bare ruthenium(0001), reaction HfCp(OMe)3 → Hf(C5H5)(OMe)2* + OMe* (HfCp(OMe)3 = (cyclopentadienyl)trimethoxohafnium) at a full inhibitor layer of bis(dimethylamino)dimethylsilane (bound by SiMe2(NMe2)2 → SiC6H17N2* + ½ H2; 1.9 per nm²), surface cell area 1.57 nm²
functional: optB88-vdW//r2SCAN+rVV10
remark: not checked against measurements; the inhibitors move aside, over an unknown barrier
apparent barrier (transition state vs. separated reactants): 1.67 eV
ΔE‡ (from the adsorbed state): 2.58 eV
ΔE‡ shift of the TS level by the inhibitor (inhibited − uninhibited, best site on each): 3.60 eV
ΔEr for forming the adsorbed products from the non-interacting reactants: 0.88 eV

4H-SiC (000-1) surface with the remaining sites H-covered, reaction SiH2(g) + CH3* → CH2(SiH3)* (insertion in a surface bond) at a surface C atom, neighbouring C site occupied by H, cell area 0.98 nm²
functional: RPBE//r2SCAN+rVV10
remark: not checked against measurements; a structure isn't fully relaxed
apparent activation energy (TS relative to the separated reactants): 0.69 eV